InGa3As2SbP (space group Pm)
functional: DFT-PBEsol
energy of formation: -0.20 eV/atom

CuAl2-type iron digermanide, under biaxial strain of +1.6% in the (110) plane
functional: OFR2
net moment: 0.47 μB/atom

K3ClBr2 (space group #164), at 0.5 gigapascals
functional: DFT (LDA)
static permittivity: 4.7

Li2Ni4As3P (space group Amm2)
functional: DFT (r2SCAN)
bulk modulus: 96 GPa

Sr2Zn4AlGaGe2 (space group #38)
functional: vdW-DF-C09
volume: 19.8 Å³/atom

Mn5Fe3N2 (space group I4/mmm)
functional: DFT (r2SCAN)
density of states within about 0.4 eV of the Fermi level: 0.479 states/eV per atom
spin polarisation near the Fermi level: -21.62 %
highest zone-centre vibration of the computed cell: 645.3 cm⁻¹
largest spin moment on one atom: 3.130 μB
energy of mixing from Mn4N and Fe4N in the Pm-3m structure: -82.17 meV/atom

Sr2Mg2HfScPd4 (space group C222)
functional: r2SCAN+rVV10
density of states within about 0.2 eV of the Fermi level: 0.561 states/eV per atom

ScAl3N4 (space group #6)
functional: SCAN+rVV10
volume: 11.3 Å³/atom

V2Mn3Al (space group Cmmm), +1.6% uniaxial strain along [100]
functional: PET-OMat-S (machine-learned potential)
remark: without LO-TO splitting
top optical phonon: 385 cm-1

Sc2YAlN4 (space group #99), constrained to the Sc2InAlN4 lattice
functional: MACE-MPA-0 (machine-learned potential)
remark: without LO-TO splitting
top optical phonon: 756 cm-1

Sc3SeS (space group #10)
functional: r2SCAN+SOC
energy of formation: -1.58 eV/atom

Ti4SeS (space group P-6m2)
functional: PET-MAD-S 1.6 (machine-learned potential)
elastic constant C44: 82.90 GPa
Poisson's ratio (Hill average): 0.254
longitudinal speed of sound in a polycrystal: 6.588 km/s
transverse speed of sound in a polycrystal: 3.781 km/s
elastic Debye temperature: 488.9 K

PbZn3S4 (space group #215)
functional: DD-r2SCANH
calculated smallest direct gap: 2.929 eV

ditantalum carbide (Ta2C) (space group #162)
functional: DFT (r2SCAN)
calculated band gap: 0.00 eV
measured: Ta2C (hexagonal L'3 type, P63/mmc): band gap = 0 eV (a metal, no gap)

CaMgZn2In (space group #119)
functional: DFT (r2SCAN)
volume: 22.1 Å³/atom

Zn2Si (space group #225), under biaxial strain of +1% in the (001) plane
functional: OFR2
density of states within about 0.2 eV of the Fermi level: 0.209 states/eV per atom
mean Fermi velocity: 9.935 10⁵ m/s
energy relative to the unstrained cell: 1.011 meV/atom
mean in-plane stress, positive in tension: 0.967 GPa